Calculated properties

amorphous silicon-tellurium-selenium (35 at.% Si, 48 at.% Te and 17 at.% Se)
functional: r²SCAN with HSE06's shift
remark: a learned potential made the glass; this method failed a lab check: Tauc gap, between like materials
calculated Tauc gap: 1.40 eV

a-Ti-Ba-O (cation ratio Ti:Ba = 51:49)
functional: r²SCAN+rVV10
remark: a learned potential made the glass
ρ: 4.674 g/cm³
Young's modulus (Y): 58.8 GPa
avg. CN of cations: 6.21
bond length (mean): 2.421 Å
energy of formation: -3.35 eV per atom

amorphous germanium-tellurium-selenium-sulfur (16 at.% Ge, 11 at.% Te, 55 at.% Se and 18 at.% S)
functional: r²SCAN with HSE06's shift
remark: a learned potential made the glass
refractive index at a wavelength of 1550 nm: 2.629